Task: estimate the PBEsol result for a neutral Sn-on-Te antisite (SnTe) (next to 2 Re and 1 Sn) in Re<sub>3</sub>SnS<sub>4</sub>Te<sub>4</sub> (R3m, no. 160) (24-atom cell).
Answer: mean density of states in a window of roughly ±0.4 eV centred on E<sub>F</sub> 0.414 states/eV per atom

Q: What does GAM give for a Pt substitutional on Ir (PtIr) in Hf<sub>2</sub>IrAl<sub>3</sub> (P6<sub>3</sub>/mmc, no. 194) (1 in 6)?
A: The mean density of states in a window of roughly ±0.4 eV centred on E<sub>F</sub> is 0.797 states/eV per atom.

Task: estimate the r2SCAN result for a W substitutional on vanadium (W<sub>V</sub>) in Zr<sub>2</sub>TiVC<sub>4</sub> (R3m, no. 160) (1 in 4).
Answer: mean density of states in a window of roughly ±0.4 eV centred on E<sub>F</sub> 0.261 states/eV per atom

Task: estimate the r2SCAN result for a Ni substitutional on Al (NiAl) in YPd<sub>5</sub>Al<sub>2</sub> (Fmmm, no. 69) (1 in 8).
Answer: mean density of states in a window of roughly ±0.4 eV centred on E<sub>F</sub> 0.388 states/eV per atom